Simulation summary

## double perovskite AgAsCl6Cs2 (Fm-3m, no. 225)
DFT (PBEsol) results
average volume per atom: 27.2 Å^3/atom

## C10H8As3O6Nb (C2)
HSE06+D3 results
average volume per atom: 14.2 Å^3/atom

## BiIn2Sr2 (Cmmm, no. 65)
BLYP results
average volume per atom: 35.6 Å^3/atom

## K6TiV2F18 (P-3m1)
PBE+U results
average volume per atom: 18.2 Å^3/atom

## Au2BaBiSb (P21/m, no. 11)
r2SCAN meta-GGA results
average volume per atom: 27.7 Å^3/atom

## F6InSb (R-3, no. 148)
DFT-LDA results
remark: doubtful: it relaxed to a cell whose proportions differ from the given one's by over 8%
average volume per atom: 13.8 Å^3/atom

## CrCu4SeTe3 (Cm, no. 8)
DFT (PBEsol) results
average volume per atom: 21.5 Å^3/atom

## AlK2O6Ta (Fm-3m, no. 225), under uniaxial strain of -3% in the [001] direction
DFT (PBEsol) results
average volume per atom: 11.7 Å^3/atom